Computed values

bare monoclinic HfO$_2$($\bar{1}$11) substrate, ordered monolayer of the alcohol C18H38O (R-OH → RO* + H*, R = octadecyl, H* on a surface anion), 2.29 molecules per nm², 1 per cell by r²SCAN+rVV10 on rev-vdW-DF2 geometries (remark: this kind of calculation missed its lab check; such changes were mostly too negative) => WF shift vs. uncoated substrate (flat-band vacuum-level step) -0.59 eV
bare (0001)-oriented α-Al$_2$O$_3$ substrate, ordered monolayer of the carboxylic acid C11H5F17O2 (R-COOH → RCOO* + H*, R = 1H,1H,2H,2H-perfluorodecyl, H* on a surface anion), 2.56 molecules per nm², 1 per cell by r²SCAN+rVV10 on rev-vdW-DF2 geometries (remark: this kind of calculation missed its lab check; such changes were mostly too negative) => WF shift vs. uncoated substrate (flat-band vacuum-level step) 0.40 eV
bare (100)-oriented copper surface, ordered monolayer of the thiol C11H24OS (R-SH → RS* + ½ H2, R = 11-hydroxyundecyl), 3.94 molecules per nm², 1 per cell by rev-vdW-DF2 (remark: this kind of calculation missed its lab check; without the metal adatoms that real thiolates bind; such changes were mostly too negative) => work function change upon coating -1.56 eV